Task: estimate the r2SCAN+rVV10 result for a neutral Sn atom on C's site in bare diamond(001)-2×1 (1.01 nm² supercell) (remark: a structure isn't fully relaxed; includes a rearrangement of the surface; its electronic state is in doubt).
Answer: average bond length between Sn in the outermost atomic layer and its host neighbors 2.39 angstrom

Task: estimate the r2SCAN+rVV10 result for the reaction Sn (adatom) + Al (top layer) → Sn (top layer) + Al (adatom) (incorporation of an adatom) on clean AlAs(110) (1.36 nm² cell).
Answer: mean length of the Sn atom's bonds to the host (as an adatom) 3.00 Å and mean length of the Sn atom's bonds to the host (in the top layer) 2.79 Å